Calculated properties

Task: estimate the DFT-r2SCAN result for an In atom (bonded to 6 O; to 7 O without the defect; 2.60 Å from the defect) at interstitial H (charge -1; as a hydroxyl; nearest metals In at 2.5 Å, In at 2.5 Å, In at 2.6 Å, In at 2.8 Å and In at 3.2 Å) in amorphous In-Ga oxide (In:Ga = 3:1) (remark: such values missed their lab check, which had only other elements; a learned potential made the glass; metals trap two of the electrons, and in HSE06 such forms are almost never as stable as charge +1; includes a lasting rearrangement of the glass).
Answer: ¹¹⁵In quadrupolar coupling constant C_Q 150 MHz and η<sub>Q</sub> 0.76

Task: estimate the r²SCAN+rVV10 result for layered hexagonal (held flat) AlN with Ca on 8.33% of the cation sites and Hf on 8.33% of the cation sites (clamped to the wurtzite phase's (0001) plane at +1% biaxial strain, one quasi-random Al40Ca4Hf4N48 cell) (remark: not checked against measurements).
Answer: a lattice parameter 3.235 Å and unit-cell edge c 4.486 Å

Task: estimate the DFT-r2SCAN result for an In atom (bonded to 6 O; 3.72 Å from the defect) at interstitial H (charge -1; as H on metal; nearest metals In at 1.8 Å, In at 3.0 Å, Ga at 3.1 Å, Ga at 3.2 Å and Ga at 3.2 Å) in amorphous In-Ga-Zn oxide (In:Ga:Zn = 1:4:1) (remark: not checked against measurements; a learned potential made the glass; usually not the lowest form at this charge; includes a lasting rearrangement of the glass; without the cell's charged background, about 0.2 eV higher per unit of positive charge; with the core hole its sign may differ).
Answer: In 1s XPS binding energy shift (initial-state approximation) referenced to the mean of all In sites in the defect-free film -0.29 eV and initial-state ΔBE(In 1s) vs. the same atom without the defect -0.09 eV

Task: estimate the HSE06-D3(BJ)//r²SCAN+rVV10 with a ωB97M-V cluster correction result for the etch step (*Ge)SiI3 + I(g) → *Ge• + SiI4(g) (I• breaking the last Si-Ge back bond, from the Si side) on mono-H-terminated Ge(111), one H per top-layer Ge (1.25 nm² surface cell) (remark: not checked against measurements; without the halogen atom's spin-orbit coupling).
Answer: adsorption energy of the unreacted molecule (negative = exothermic) -0.27 eV

Task: estimate the r²SCAN on HSE06 geometries result for Mo on Ga's site in wurtzite GaN [P63mc] (charge +1, spin 1, about C3v symmetry, nucleus: Ga with 4 N at 1.94 to 1.98 Å, 3.27 Å from the atom with the most spin, mean of 3 alike) (remark: the isotropic part lacks core polarization; in a test radical the isotropic part was over 25% off the all-electron value).
Answer: isotropic hyperfine parameter a(⁶⁹Ga) 38.9 MHz and axial hyperfine coupling constant b of ⁶⁹Ga (with A∥ = a + 2b) 2.24 MHz

Task: estimate the rev-vdW-DF2 result for an ordered monolayer of the carboxylic acid C9H18O2 (R-COOH → RCOO* + ½ H2, R = octyl) on clean Ta-terminated θ-TaN(0001) (coverage 5.38 molecules nm⁻², 2 per surface cell) (remark: this kind of calculation missed its lab check; such tilts were far too large; a carboxylate has bent over, and binds through its carbon too).
Answer: mean θ<sub>tilt</sub> (tail axis to surface normal) 28.5 degrees

Q: What does r²SCAN + T-matrix give for W substituting for B in zinc-blende boron nitride (charge-neutral, 1 unpaired spin) (remark: not checked against measurements; leaves out scattering by the defect's spin or reorientation; the force constants are rough)?
A: The lowest-lying phonon scattering resonance frequency, phase-shift derived, sharp or broad is 2.8 THz.

Task: estimate the binary-encounter-Bethe (BEB) theory on Hartree-Fock orbitals with an ωB97M-V threshold result for gaseous SiF(OH) (name: fluoro(hydroxo)silicon) (remark: this method missed its lab check).
Answer: peak total electron-impact ionisation cross-section 5.35 Å²

Task: estimate the rev-vdW-DF2 result for an isolated Hf adatom on a 1T-HfS<sub>2</sub> monolayer (remark: the same calculation in r2SCAN+rVV10 missed its lab check on metal adatoms).
Answer: adsorption energy relative to the free atom (negative = bound) -5.033 eV

Q: What does ωB97M-V/C-PCM//B3LYP-D4 give for the HF<sub>2</sub>⁻ pathway for Si–O cleavage of the SiO_xN_y model cluster Si(OH)<sub>3</sub>-OSi(NH<sub>2</sub>)<sub>3</sub> in water (associative attack at 1 molar etchant, with 3 more water molecules included explicitly) (remark: this method missed its lab check)?
A: The Δ‡G at 25 °C (greatest increase from the reactants or any preceding local minimum) is 42.9 kJ/mol and the decadic logarithm of the Eyring–Polanyi rate per bond in s⁻¹ at 25 °C with etchant at 1 mol dm⁻³ is 5.3.

Task: estimate the r²SCAN+rVV10 result for a Ga atom (in CH4GaO; bonded to O and C, and to 2 O of the surface) of the adsorbed product of the step O-GaMe2* + H2O → O-GaMe(OH)* + CH4 (earlier: GaMe3 binds at O-H and loses Me as CH4) on hydroxylated (111)-oriented slab of bixbyite In<sub>2</sub>O<sub>3</sub> with 3.4 bridged OH groups per nm² (adsorbed at an areal density of 0.56/nm²) (remark: the product may have lower forms).
Answer: bonded Ga–O distance 1.86 Å, bonded Ga–C distance 1.94 Å, minimum Ga–O bond distance to the substrate 1.87 Å, maximum bond length r<sub>max</sub>(Ga–O_surf) 1.93 Å and height h above the top non-H atom of the adsorbate-free slab 1.4 Å

Task: estimate the HSE06 on r²SCAN geometries result for an O atom (bonded to 3 In and 1 Zn; 3.35 Å from the defect) at interstitial H (charge -1; as H on metal; nearest metals Zn at 1.6 Å, In at 1.9 Å, In at 2.8 Å, Ga at 3.1 Å and In at 3.4 Å) in amorphous In-Ga-Zn-O (In:Ga:Zn = 3:2:1) (remark: such values missed their lab check; a learned potential made the glass; usually not the lowest form at this charge; includes a lasting rearrangement of the glass; the sign means little, as η is near 1).
Answer: ¹⁷O QCC (C_Q) 3.98 MHz

Task: estimate the optB86b-vdW result for a bilayer of GaSe-type Ga2SSe (S-Ga-Ga-Se from the bottom) on GaSe sliding from AbbA BaaB to AbbA CbbC stacking (sites lettered from the bottom, anions in capitals, strained to a common lattice) (remark: not checked against measurements; sensitive to the choice of valence shells).
Answer: interlayer binding energy (in AbbA CbbC stacking) 18.76 meV/Å², sliding barrier out of AbbA CbbC stacking 16.30 meV per unit cell, sliding barrier per area (out of AbbA CbbC stacking) 1.356 meV/Å², ΔE<sub>s</sub> per unit cell, starting from AbbA BaaB stacking 12.92 meV per unit cell and peak interlayer shear stress (out of AbbA CbbC stacking) 317 MPa

Task: estimate the PW6B95-D3(BJ)//ωB97X-D3(BJ) result for the product complex of the gas-phase abstraction TiBr4 + GeH3 → TiBr3 + GeH3Br (doublet) (remark: not checked against measurements).
Answer: 298 K enthalpy referenced to the isolated reactants -111.2 kJ/mol

Task: estimate the DFT-r2SCAN result for the recoil ejection of TiH from the surface of TiN (100) (bare starting surface, added hydrogen coverage 1.4 nm⁻²) (TiH recoiling as a unit along the outward normal, bound to the surface by 5 Ti–N bonds, its Ti initially 1.75 Å below the uppermost atom, 0.71 nm² supercell at 0 K) (remark: not checked against measurements).
Answer: frozen-fragment dissociation energy for loss of neutral TiH 8.53 eV

Q: What does LAK on r²SCAN geometries give for a Ga atom (bonded to 4 O at 1.83 to 1.88 Å) (the lower in coupling of 2 such) in amorphous Ga2O3 (defect-free, quenched sample 5) (remark: such values missed their lab check; a learned potential made the glass)?
A: The quadrupole interaction constant C_Q of the ⁷¹Ga nucleus is 10.3 MHz.

Q: What does ωB97M-V/SMD//B3LYP-D4 give for the first intermediate in the aqueous cleavage of the Si-O bond of SiF3-OAl(OH)3⁻ (a cluster model of a silicate of Al) by H3PO4 (3 further explicit waters, etchant at 1 mol/L, associative path; at this point: adduct)?
A: The Wiberg index of the scissile Si–O bond to the leaving group is 0.82, the IAO-derived charge of the silicon center is 1.97 e and the IAO-derived partial atomic charge on the O being displaced is -1.08 e.

Task: estimate the DFT-HSE06 result for an As vacancy close to the interface between Al<sub>2</sub>O<sub>3</sub> and the cation-terminated (001) surface of In<sub>0.5</sub>Ga<sub>0.5</sub>As (distance into In<sub>0.5</sub>Ga<sub>0.5</sub>As from interface 1 of 4.9 Å, interface 1 being the upper (001) face of In<sub>0.5</sub>Ga<sub>0.5</sub>As with cation termination, against Al<sub>2</sub>O<sub>3</sub>, neighbours 2 Ga + 2 In) (remark: one site in one model; a metastable level; not converged with the cell's size; this method missed its lab check).
Answer: E<sub>T</sub>,vert(+3→+2) − E<sub>V</sub>(In<sub>0.5</sub>Ga<sub>0.5</sub>As) 0.57 eV, relaxation energy after the vertical transition from charge +3 to +2 0.53 eV, E<sub>T</sub>,vert(+2→+3) − E<sub>V</sub>(In<sub>0.5</sub>Ga<sub>0.5</sub>As) -0.53 eV, relaxation energy after the vertical transition from charge +2 to +3 0.56 eV and ΔQ between the relaxed geometries of charge states +3 and +2 9.3 amu^½ Å

Task: estimate the harmonic transition-state theory on optB88-vdW//rev-vdW-DF2 result for the elementary step Si<sub>3</sub>H<sub>8</sub>* → SiH<sub>3</sub>SiH<sub>2</sub>* + SiH<sub>3</sub>* on CoSi(100) (Co/Si termination) precovered with 3.4 CO per nm² (surface cell area 1.17 nm²) (remark: the same calculation in rev-vdW-DF2 missed its lab check on clean surfaces' barriers; it may split as it lands; the barrier may be too low, as DFT didn't follow the whole path).
Answer: log10 k<sub>fwd</sub> (s⁻¹) at 200 °C 7.1, log10 k<sub>fwd</sub> (s⁻¹) at 300 °C 8.2 and log10 k<sub>fwd</sub> (s⁻¹) at 400 °C 8.9

Task: estimate the DFT-r2SCAN result for the complex formed by O substituting for C and Ga substituting for Si in 4H-silicon carbide (4H structure, net charge -1, at the C position with 4 Si atoms 1.89 Å away and the Si position with 4 C atoms 1.89 to 1.90 Å away) (remark: such values missed their lab check).
Answer: initial-state Si 2p BE shift vs. pristine bulk (one atom, 4.1 Å from defect center) -0.48 eV

Task: estimate the RPBE//r²SCAN+rVV10 result for the reaction Cl* + H* → HCl(g) (recombinative desorption) at the two atoms of one dimer (Ga-Cl and P-H) on otherwise adsorbate-free GaP(001)-2×4 with cation–anion mixed dimers (2.36 nm² supercell) (remark: not checked against measurements).
Answer: reaction energy to the separated products 1.24 eV

Q: What does PBE0-D3(BJ) on r²SCAN+rVV10 geometries give for the reaction Si-N + HCl → Si-Cl + H-N of one molecule with one Si-N bond in amorphous Si2N2O (at one 1.72 Å bond picked as typical, with the attacked Si bonded to 4 N, and the leaving N to 3 Si at angles of 118° and 128° to the bond) (remark: a learned potential made the glass; the molecule splits at another bond first; the attacked bond doesn't fully break)?
A: The calculated supercell band gap at Γ in the product state is 5.09 eV.

Q: What does CCSD(T)//ωB97X-D3(BJ) give for the gas-phase dissociation Y(NH2)(NMe2)2 → Y(NH2)(NMe2) + NMe2 (remark: not checked against measurements)?
A: The bond dissociation energy D_0 is 3.64 eV.

Q: What does DD-PBE0 give for interstitial Cl in a-InGaZnO<sub>4</sub> at a reduced density of 5.24 g/cm³ (remark: a learned potential made the glass; not checked against measurements; a lower hop is often missed; one hop doesn't show how mobile it is)?
A: The σ(E<sub>m</sub>,min) over sites, Cl single hop, q = -1 is 0.37 eV.